Calculated properties

Calculations on a (10-10)-oriented film of BaRh₂In (thickness ≈ 12 Å, indices referred to the ordered cell, Cu substituted for the outermost Rh) with HSE06 yield an average DOS within approximately ±0.2 eV of the Fermi level of 0.648 states/eV per atom. Calculations on the (10-11) surface of UHg2 (P6/mmm) (9.8 Å film) with rVV10 yield an average DOS within approximately ±0.2 eV of the Fermi level of 1.819 states/eV per atom, a spin polarisation near the Fermi level of 43.98 % and a highest spin moment of any atom of 1.590 μB. With rMS-RPBEl, we obtain for V₂AuS₄ (Imm2, No. 44) an average DOS within approximately ±0.2 eV of the Fermi level of 0.684 states/eV per atom. Calculations on the (010) surface of Mg2LaPt (Cmcm) (15.5 Å film) with mBEEF yield an average DOS within approximately ±0.2 eV of the Fermi level of 0.609 states/eV per atom. With HSE12s, we obtain for a (1 0 1)-oriented ScTi₄Rh₅ surface (P4/mmm, No. 123) (thickness t = 11.7 Å) an average DOS within approximately ±0.2 eV of the Fermi level of 0.357 states/eV per atom. With PBEsol, we obtain for a (0 0 1)-oriented AuAgSn₂ surface (P2₁/m, No. 11) (thickness t = 21.1 Å) (remark: doubtful) an average DOS within approximately ±0.2 eV of the Fermi level of 0.380 states/eV per atom. Calculations on a 2D sheet of Cu₂MoCl₆ (R3, No. 146) (1L nanosheet) with rVV10 yield an average DOS within approximately ±0.2 eV of the Fermi level of 0.581 states/eV per atom, a spin polarisation near the Fermi level of 99.98 % and a highest spin moment of any atom of 1.663 μB. Calculations on the (010) surface of Pt3Ni4 (Immm) (5.4 Å film) with PBEsol yield an average DOS within approximately ±0.2 eV of the Fermi level of 1.490 states/eV per atom, a spin polarisation near the Fermi level of -55.51 % and a highest spin moment of any atom of 0.878 μB.